Calculated properties

r2SCAN+rVV10 gives the etch step (*Si)(*SiF)SiF2 + HCl(g) → (*Si)SiClF2 + *SiHF (HCl breaking the Si-Si chain bond; once the site has reacted with 1 F2) on Si(110):F (1 F per top Si) (periodic slab with a lateral area of 1.25 nm²) a change in surface-normal dipole per cell at the TS vs. the pre-reaction surface (outward positive) of -0.09 e Å, a Hirshfeld charge of the reacting Cl in the TS of -0.07 e, a Hirshfeld charge of the reacting H in the TS of -0.01 e and a dipole change Δμ per cell along the outward surface normal (adsorbed-product state minus starting surface) of 0.10 e Å.

DFT-HSE06 predicts that a substitutional Ag dopant in germanium (at the measured lattice, charge -2, spin 1/2, about Cs symmetry, nucleus: Ge with 4 Ge at 2.45 to 2.46 Å, 6.09 Å from the atom with the most spin, mean of 2 alike) (remark: probably depends on the cell's size; sensitive to the k-mesh; the isotropic part lacks core polarization) has an isotropic hyperfine coupling A_iso of the ⁷³Ge nucleus of -12.6 MHz and a ⁷³Ge anisotropic hf coupling A_aniso (A∥ = A_iso + 2A_aniso) of -1.88 MHz.

RPBE predicts that an isolated Mg adatom at the A-type step (square microfacet) of Ag(111) (remark: the same calculation in r2SCAN+rVV10 missed its lab check on barriers) has a hopping activation energy on the upper side of the step, on the terrace of 0.035 eV, a hopping activation energy along the base of the step of 0.225 eV, a step-descent barrier by hopping, from the upper step edge of 0.244 eV, an Ehrlich–Schwöbel barrier via hopping (saddle-point energy at the step minus that on the terrace) of 0.226 eV, a step-down diffusion barrier via atomic exchange, relative to the upper-edge site of 0.148 eV and an EES (exchange), descent saddle relative to terrace saddle of 0.130 eV.

rev-vdW-DF2 predicts that the HCl* → Cl* + H* elementary step on the (110) facet of Al3Ta (Al termination, 9.3 C/nm² precoverage) (simulation cell of 1.4 nm² in the surface plane) (remark: this method missed its lab check on clean surfaces' barriers; the layer has a lower arrangement that the search missed; the barrier may be far too high, as the path may not begin at the reactant's lowest pose; the surface itself rearranges; the layer rearranges into a higher form than its reference, and a lower one may exist; the search may have missed a lower arrangement of the layer; may include a further rebuilding of the surface; any barrier to entering the layer is left out) has a transition-state energy referenced to the vapour-phase reactant of 0.09 eV.

PBEsol on HSE06 geometries predicts that Ag at the Ti position in tetragonal strontium titanate (I4/mcm, tetragonal) (charge -1, spin 1, about C1 symmetry, nucleus: Ti with 6 O at 1.88 to 2.04 Å, 3.94 Å from the atom with the most spin) (remark: some of the distortion may be the host's own) has a ∫(ρ↑ − ρ↓) dV over the atom's Voronoi cell of 0.022 electrons.

harmonic transition-state theory on r2SCAN+rVV10//rev-vdW-DF2 gives H2O* → OH* + H* on Ru(0001) precovered with 6.9 CH3/nm² (simulation cell of 1.02 nm² in the surface plane) (remark: the same calculation in rev-vdW-DF2 missed its lab check on clean surfaces' barriers; any barrier to entering the layer is left out) a log10 γ (reaction probability per gas-phase collision with the surface, no blocking by the layer, 300 °C) of -2.8.

r2SCAN+rVV10 predicts that the reaction Si-CH3 + H2S → Si-SH + CH4 of one molecule with one Si-CH3 bond in carbon-doped oxide (SiCOH) with one CH3 for every three Si (amorphous Si30C10O55H30 model) (single representative site, Si-C length 1.84 Å, attacked Si coordination 3 O + 1 C, leaving C coordination 3 H + 1 Si, angles at C of 107, 113 and 114 deg to the bond, intact molecule beside it) (remark: the glass is a bond-switching model) has a leaving-group distance d(Si–C_lg) at the attacked Si of 1.84 Å, a separation between the Si under attack and the incoming molecule's S of 6.16 Å, a S–H distance (S from the molecule, H the transferred atom) of 1.34 Å and a separation between the departing carbon and the hydrogen being transferred of 5.00 Å.

DFT-HSE06 gives a Zn vacancy in zinc selenide (total magnetic moment 1 μB for q = -1 and 0 μB for q = -2) (remark: from an extrapolated curve; such barriers missed their lab check, and real ones can be far lower) an electron capture barrier from Marcus theory (initial charge state -1) of 2.10 eV and a Marcus hole-capture barrier, q = -2 of 0.15 eV.

r2SCAN + Landauer transport predicts that Mn at the Σ19 symmetric tilt GB in fcc Cu with boundary plane (331) and tilt axis [1-10] (taking the place of copper atoms, 3.59 solute atoms per square nanometre) (remark: this method missed its lab check on pure metals' clean boundaries; what a magnetic solute adds depends strongly on the functional; may not be converged) has a RA_↑ of 0.503 fΩ m² and a spin-resolved specific resistance (spin down) of 0.923 fΩ m².

transition-state theory on HSE06-D3(BJ)//r2SCAN+rVV10 gives the reaction O-BCl(OH)* + H2O → O-B(OH)2* + HCl (co-reactant's ligand exchange; following O-H* + BCl3 → O-BCl2* + HCl and then O-BCl2* + H2O → O-BCl(OH)* + HCl; the grafted B is bonded to one O of the surface) on hydroxylated α-cristobalite SiO2(101) (single silanols, 4.9 OH/nm²) (periodic cell with a 1.63 nm² cross section) (remark: r2SCAN+rVV10 missed its lab check on barriers) a log10 of the barrier-crossing rate in s⁻¹ per vacant site from the gas phase at 100 °C and 1 Torr of 5.0, a log10 of the barrier-crossing rate in s⁻¹ per vacant site from the gas phase at 200 °C and 1 Torr of 4.2, a log10 of the barrier-crossing rate in s⁻¹ per vacant site from the gas phase at 300 °C and 1 Torr of 3.7, a log10 of the barrier-crossing rate in s⁻¹ per vacant site from the gas phase at 400 °C and 1 Torr of 3.4, a log10(k/s⁻¹) from the adsorbed state at 100 °C of 7.0 and a log10(k/s⁻¹) from the adsorbed state at 200 °C of 8.1.

RPBE//r2SCAN+rVV10 predicts that the reaction Zr* + 4 F* + 4 Sn(acac)2(g) → Zr vacancy + Zr(acac)4(g) + 4 SnF(acac)(g) at a top Zr atom (originally bonded to 6 F) on a-ZrF4 (lateral cell area of 1.39 nm²) (remark: r2SCAN+rVV10 missed its lab check on which materials etch; one site of one small amorphous model) has a net reaction energy per atom removed of 1.05 eV.

CCSD(T)//ωB97X-D3(BJ) gives gaseous CuCp(CO) (name: carbonyl(cyclopentadienyl)copper) (remark: not checked against measurements) an ionisation energy (vertical) of 8.12 eV and an adiabatic ionisation energy of 7.96 eV.

PBE0-D3(BJ) on r2SCAN+rVV10 geometries predicts that the reaction Si-N + HBr → Si-Br + H-N of one molecule with one Si-N bond in amorphous SiBCN network in which 8% of the atoms are hydrogen (simulation cell Si28B24N54C8H10) (for cleavage of one typical 1.69 Å bond between the attacked Si center with 3 N and 1 C ligands and a leaving N shared by 1 H and 2 Si at 110 and 123 degrees to that bond) (remark: the glass is a bond-switching model; this glass's gap and easiest reactions may be those of defects) has a theoretical Γ-point band gap of the cell before the molecule is introduced of 4.30 eV.

DFT-r2SCAN gives rock salt ZnO with Co on 4.17% of the cation sites (stress-free, one quasi-random Zn46Co2O48 cell) (remark: the same calculation in HSE06 missed its lab check) a theoretical VBM–CBM gap (counting any defect levels) of 0.79 eV.

HSE06 ΔSCF on r2SCAN+rVV10 geometries predicts that a surface Ga atom (bonded to 5 O; 1.6 Å below the adsorbate-free surface's top heavy atom) beside reacted SiH(NMe2)3 (split into C4H12N2Si (on Ga and O), H (on Ga) and C2H6N (on Ga)) on pristine (010) facet of β-phase Ga2O3 (θ = 0.73 nm⁻²) (remark: its lab check passed, but had no case like this; the surface is metastable, as it has a lower form; its calibration, in a metal, may not carry over; other products may be lower) has a binding energy Eb of the gallium 2p3/2 level with respect to the vacuum level of the surface without adsorbates (calibrated to one measured line) of 1123.22 eV.

HSE06 on r2SCAN geometries gives a Ga atom (bonded to 5 O; to 4 O without the defect; 3.07 Å from the defect) at an O vacancy holding one H (charge +1; as H on metal; the missing O was bonded to 1 In and 2 Ga; nearest metals Ga at 1.8 Å, In at 2.3 Å, Zn at 2.8 Å, Zn at 2.8 Å and Zn at 3.1 Å) in amorphous multicomponent oxide with In, Ga and Zn cations in a mole ratio of 1:2:1 (remark: such values missed their lab check; a learned potential made the glass) a gallium-71 quadrupolar coupling C_Q of 19.2 MHz.

transition-state theory with Eckart tunneling on PW6B95-D3(BJ)//ωB97X-D3(BJ) predicts that the gas-phase ligand exchange via proton transfer ZrCl4 + CH3CH(CH3)OH → Zr(CH3CH(CH3)O)Cl3 + HCl (remark: the same calculation in ωB97M-V missed its lab check on rates) has a log10 k at 100 °C (high-pressure limit, k in cm³ molecule⁻¹ s⁻¹) of -14.6, a log10 k at 200 °C (high-pressure limit, k in cm³ molecule⁻¹ s⁻¹) of -14.7, a log10 k at 300 °C (high-pressure limit, k in cm³ molecule⁻¹ s⁻¹) of -14.6 and a log10 k at 400 °C (high-pressure limit, k in cm³ molecule⁻¹ s⁻¹) of -14.6.

DFT-r2SCAN gives an O atom (of a hydroxyl; neighbours In at 2.15 Å (which has 5 O), In at 2.18 Å (7 O), In at 2.32 Å (5 O); H at 1.006 Å; 1.01 Å from the defect) at interstitial H (charge -1; as a hydroxyl; nearest metals Ga at 2.4 Å, In at 2.5 Å, In at 2.7 Å, In at 2.7 Å and In at 2.8 Å) in amorphous In-Ga oxide (In:Ga = 2:1) (remark: such values missed their lab check; a learned potential made the glass; metals trap two of the electrons, and in HSE06 such forms are almost never as stable as charge +1) a ¹⁷O C_Q of -3.37 MHz and an EFG asymmetry parameter η of 0.68.

ωB97M-V/SMD//B3LYP-D4 gives the first intermediate in the aqueous cleavage of the Si-Ge bond of Si(OH)2-Ge on an edge of a ten-atom cage cut from silicon and capped with H, as on a (100) face, with Si elsewhere (a cluster model of SiGe) by HF (3 further explicit waters, etchant at 1 mol/L, associative path; at this point: adduct) a Wiberg bond order between the central Si and the leaving Ge of 0.63, a central Si atomic charge (IAO) of 1.34 e, a net atomic charge of the leaving Ge from IAO population analysis of -0.34 e and a WBI of the newly formed Si–F bond of 0.44.

RPBE-D3//r2SCAN+rVV10 gives adsorbed NO on a bare monoclinic HfO2 (001) surface (adsorbed without dissociation, 0.95/nm²) (remark: not checked against measurements; the surface is metastable, as it has a lower form; a bond of the surface opens) an Ead (negative values indicate attraction to the surface) of -0.47 eV.

r2SCAN on r2SCAN+rVV10 geometries gives 2H-phase MoTe2 (P63/mmc) with 2% V-for-Mo substitution (dopant concentration 2.6×10²⁰ cm⁻³) (bulk layered phase, periodic dopants (q = 0), cell fixed to the undoped r2SCAN+rVV10 lattice) (remark: not checked against measurements) a spin-orbit correction to the Fermi level's depth below the valence band maximum of the undoped host with rigid bands at the same hole density of -0.013 eV.

r2SCAN with HSE06 band edges gives Sr at the In position in ordered In0.5Al0.5P (P-4m2, tetragonal) (Δμi = 0 for all elements, relative to the elemental phases) (remark: not checked against measurements) a defect formation enthalpy with the Fermi energy at midgap of 0.40 eV and a q minimizing the formation energy E_f(q) at EF = Eg/2 above the VBM of -1 e.

r2SCAN+rVV10 predicts that the ligand transfer F* + GeCl4 → Cl* + GeFCl3, which hands Cl to a top Sn atom (originally bonded to 6 F) on SnF4(001) (1.65 nm² cell) (remark: this method missed its lab check on barriers) has an energy barrier from the adsorbed state of 0.92 eV, a ΔETS (relative to the separated reactants) of 0.51 eV, a reverse reaction barrier with the products still adsorbed of 1.26 eV and a maximum energy climb along the path through desorption, from any state to a later one of 0.92 eV.

r2SCAN+rVV10 gives the reaction Ta-N + H2S → Ta-SH + H-N of one molecule with one Ta-N bond in Ta3N5 (amorphous) (reacting bond 1.94 Å, picked for a low product, attacked Ta CN(N) = 5, leaving N CN(Ta) = 3, angles to the bond 100°/102°, in the product) (remark: a learned potential made the glass; other bonds change too; the molecule falls apart with no barrier; the attacked bond doesn't fully break) a leaving-group distance d(Ta–N_lg) at the attacked Ta of 2.06 Å, a separation between the Ta under attack and the incoming molecule's S of 3.10 Å, a S–H distance (S from the molecule, H the transferred atom) of 3.15 Å and a separation between the departing nitrogen and the hydrogen being transferred of 1.02 Å.

r2SCAN+rVV10 + harmonic transition-state theory on rescaled r2SCAN geometries and vibrations gives diffusion of interstitial He in tungsten disilicide (I4/mmm, tetragonal) (fastest in-plane direction within (001), 1 bar He, dilute limit, no compound formation) (remark: not checked against measurements) a log10 permeability in atoms/(m·s) at 100 °C of -71.1, a log10 permeability in atoms/(m·s) at 400 °C of -32.2 and a log10 permeability in atoms/(m·s) at 800 °C of -14.2.

DFT-r2SCAN gives the vacancy-H pair (V_Cd–H_i) in cadmium telluride (charge -1, C3v symmetry, local vibrational mode: the highest of 2, mainly a stretch of Te-H) a harmonic frequency ω of 2059 cm⁻¹, a harmonic frequency calculated in the 64-atom host supercell with one k-point of 2066 cm⁻¹ and a harmonic frequency with the defect's H replaced by D of 1462 cm⁻¹.

DFT-r2SCAN predicts that an O atom (bonded to 3 In at 2.08 to 2.16 Å) in amorphous In-Ga oxide (In:Ga = 3:1) (defect-free, quenched sample 7) (remark: such values missed their lab check; a learned potential made the glass) has a ¹⁷O C_Q of 4.60 MHz and an EFG asymmetry parameter η of 0.78.

PBEsol on rescaled r2SCAN geometries predicts that an extra F atom in amorphous Ta36Si14N50 (mean over cells, without zero-point energy) (remark: not checked against measurements; a cell of the glass isn't fully settled; the settled glass's own saddles weren't calculated, which makes the barrier unsure; for H in metallic glasses such barriers are mostly above the measured ones; a learned potential made the glass) has a permeation activation energy EP per atom with respect to F2 gas of -1.37 eV.

PBEsol on r2SCAN geometries predicts that Co at an interstitial site in trinickel silicide (Pm-3m, cubic) (remark: not checked against measurements) has a solution energy of Co relative to bulk Co of 3.97 eV.

DFT-r2SCAN predicts that the Al-Ge pair (Al_C–Ge_C) in cubic diamond (carbon) (ground-state configuration in each charge state) (remark: the pair may not be bound) has a lowest principal elastic dipole moment at charge 0 (positive sign: defect expands the lattice) of 32.7 eV, a median of the three elastic dipole tensor eigenvalues for the defect with charge 0 (positive when the crystal tends to expand) of 66.3 eV and a largest principal value of the elastic dipole tensor in charge state 0 (positive for lattice expansion) of 66.3 eV.

optB88-vdW//rev-vdW-DF2 gives the reaction CHC* → C2* + H* on Si/Ti-terminated Ti5Si3(0001) (remark: not checked against measurements; the program warned about an electronic state; an adsorbed atom has sunk below the surface) a ΔrE for separately adsorbed species of -1.36 eV.

HISS predicts that nitrogen on the oxygen site near the interface of a-HfO2 on a-In2O3 (within non-crystalline In2O3, 0.6 Å from interface no. 1) (remark: one site in one model; a metastable level in HSE06; the glass itself may hold the carrier; includes a wider rearrangement of the stack; the same calculation in HSE06 missed its lab check) has a (+4/+3) charge transition level above the a-In2O3 VBM of 2.81 eV, a (+3/+2) charge transition level above the a-In2O3 VBM of 2.42 eV and a (+1/0) charge transition level above the a-In2O3 VBM of 2.56 eV.